Calculated properties

formula; space group; case; functional; remark; result
the reaction CH3C(CH2)CH2* → tmm* + H* on Al-terminated RuAl(100); -; tmm: trimethylenemethane; optB88-vdW//rev-vdW-DF2; the same calculation in rev-vdW-DF2 missed its lab check; activation barrier from the adsorbed reactant 0.99 eV
the reaction Mo(PhEt)2* + O* → Mo(cyclo[C(CHCH3)CHCHCHCHCH])(PhEt)* + OH* on Mo(111); -; PhEt: ethylbenzene; harmonic transition-state theory on rev-vdW-DF2; "this method missed its lab check on barriers; a lower minimum lies just before the saddle"; "log10 of the forward rate constant in s⁻¹ (200 °C, per site at unit coverages) 11.4; log10 of the forward rate constant in s⁻¹ (300 °C, per site at unit coverages) 11.5; log10 of the forward rate constant in s⁻¹ (400 °C, per site at unit coverages) 11.5"
diamond cubic silicon; Fd-3m, No. 227; interstitial iron (Fe_i); HSE06 hybrid DFT; "a lower state may be missing; this method missed its lab check on levels"; emission width at 300 K (hole capture at charge 0) 0.19 eV
V_O defect in amorphous Ga-Zn oxide, Ga/Zn = 1/5; -; 150-atom supercell, sample 3; HISS + transition-state theory with r2SCAN prefactors; "a learned potential made the glass; not checked against measurements"; "activation energy of the defect's diffusivity (charge +2, 100 to 400 °C) 1.71 eV; log10 of the diffusivity's Arrhenius prefactor in cm²/s (charge +2, 100 to 400 °C) -1.7"
amorphous In-Ga-Zn-O (In:Ga:Zn = 3:1:2); -; "In atom (bonded to 5 O and 1 H; to 6 O without the defect; 1.87 Å from the defect) at an O vacancy holding one H (charge -1; as H on metal; the missing O was bonded to 2 In and 2 Zn; nearest metals In at 1.3 Å, In at 1.7 Å, In at 2.8 Å, Zn at 3.8 Å and Ga at 3.8 Å)"; r2SCAN meta-GGA; "not checked against measurements; a learned potential made the glass; metals trap two of the electrons, and in HSE06 such forms are almost never as stable as charge +1; without the cell's charged background, about 0.2 eV higher per unit of positive charge; with the core hole its sign may differ"; "initial-state In 1s binding-energy shift (relative to its element's mean in the defect-free film) 0.21 eV; initial-state In 1s binding-energy shift (relative to the same atom without the defect) 0.32 eV"
T-phase (P4mm) BaTiO3 (001) layer between two grounded Ag (001) contacts; -; 17 cation planes thick, ending in TiO2, fcc Ag strained to fit the film, abrupt single-domain model; spin-polarized r2SCAN+rVV10 on geometries relaxed without spin; "the same calculation in r2SCAN+rVV10 missed its lab check; sensitive to the k-mesh; sensitive to spin; carriers spilled into the film in r2SCAN+rVV10, so barriers and fields reflect a pinned band edge, not the interface; includes any change in the interface's bonding"; change in the electron barrier on polarization switching (pointing away from the electrode minus toward it) -0.01 eV
amorphous In-Ga-Zn-O (In:Ga:Zn = 2:3:1); -; "O atom (neighbours Ga at 1.87 Å (which has 4 O), Ga at 1.96 Å (4 O), In at 2.18 Å (5 O); 2.03 Å from the defect) at an O vacancy holding one H (charge +1; as H on metal; the missing O was bonded to 1 In, 2 Ga and 1 Zn; nearest metals Ga at 2.0 Å, Ga at 2.2 Å, Zn at 2.2 Å, In at 2.6 Å and Ga at 2.9 Å)"; HSE06 on r2SCAN geometries; "such values missed their lab check; a learned potential made the glass; includes a lasting rearrangement of the glass"; "quadrupole coupling C_Q of ¹⁷O 6.02 MHz; field-gradient asymmetry η 0.24"
hydroxylated m-HfO2(-111) with 2.3 terminal and 2.3 bridging OH groups per nm²; -; reaction OH* + CF3COOH → O2CCF3* + H2O (surface group's replacement), A = 1.31 nm² per surface cell; rev-vdW-DF2//r2SCAN+rVV10; not checked against measurements; "reaction energy (from the separated reactants to the separated products) -0.80 eV; reaction energy (from the separated reactants to the separated products, at the best site found) -1.08 eV; reaction energy (from the separated reactants to the adsorbed products, before desorption) -1.88 eV; desorption energy of the gaseous product 1.09 eV"
InTiNi2; Fm-3m, No. 225; r2SCAN-relaxed structure; r2SCAN+SOC; the lattice has imaginary phonons at 295 K in one or more functionals; product ρλ of resistivity and mean free path (constant mean free path) 10.4 ×10⁻¹⁶ Ω m²
the gas-phase dissociative ionization e⁻ + PMe2Ph → PMe2 + Ph⁺ + 2 e⁻; -; -; B2GP-PLYP-D3(BJ)//ωB97X-D3(BJ); not checked against measurements; thermochemical threshold energy at 0 K 11.75 eV
gaseous PMe2(NHtBu); -; name: (tert-butylamino)dimethylphosphine; B2GP-PLYP-D3(BJ)//ωB97X-D3(BJ); not checked against measurements; "vertical ionization energy 8.34 eV; adiabatic ionization energy 7.10 eV"
Cu2O(100) with a bridging OH density of 5.6 nm⁻², as a model of the native oxide on Cu; -; "tricarbonyl(trimethylenemethane)ruthenium adsorbed on a full inhibitor layer of ethanol (bound by EtOH + OH* → C2H5O* + H2O; 5.6 per nm²), less one molecule per cell,, A = 1.43 nm² per cell"; transition-state theory on optB88-vdW//r2SCAN+rVV10; "not checked against measurements; with estimated vibrations"; "Arrhenius activation energy of molecular desorption (250 °C) 0.67 eV; log10 of the rate constant of molecular desorption in s⁻¹ (150 °C) 9.5; log10 of the rate constant of molecular desorption in s⁻¹ (250 °C) 11.1; log10 of the rate constant of molecular desorption in s⁻¹ (350 °C) 12.1"
ZB indium phosphide; -; interstitial hydrogen (H_i), charge +1, atom: P with 1 H at 1.42 Å and 3 In at 2.58 Å, 1.4 Å from the defect; PBEsol ΔSCF on r2SCAN geometries; "such values missed their lab check, which had only other elements; one k-point can split like atoms by about 0.3 eV"; core-level P 2p binding-energy shift (relative to the perfect crystal) 0.86 eV
amorphous SiO2 surface with 4.1 OH nm⁻²; -; "etch step (*O)Si(OH)3 + H2O(g) → *OH + Si(OH)4(g) (H2O breaking the last Si-O back bond; once the site has reacted with 1 H2O), Si site, starting Si-O bonds (Å): 1.61, 1.62, 1.63, 1.64, cell 1.45 nm²"; ωB97M-V//r2SCAN+rVV10; "r2SCAN+rVV10 missed its lab check on barriers; a higher saddle may lie on the way; one patch of a glass that a learned potential made; one site of one small amorphous model; the surface is metastable, as it has a lower form"; "activation barrier (from the adsorbed state) 1.66 eV; transition-state energy (relative to the separated reactants) 0.96 eV; reverse barrier (from the adsorbed products) 1.35 eV; overall barrier (largest rise from any state to a later one, desorption included) 1.66 eV"
Al; Fm-3m; step along [011] on the (100) surface, unreconstructed, one layer high; LDA on rescaled PBEsol geometries; "not checked against measurements; not converged with the slab's thickness or the k-mesh; not resolved from the numerical error"; step-step repulsion coefficient A (in an energy per length of A/w² for terraces of width w) 13 meV Å
gas-phase dissociation (CH2SiH2)2 → C2H7Si2 (SMILES [CH]1[SiH2]C[SiH2]1) + H; -; parent molecule: 1,3-disilacyclobutane; B2GP-PLYP-D3(BJ)//ωB97X-D3(BJ); not checked against measurements; bond dissociation energy at 0 K 4.11 eV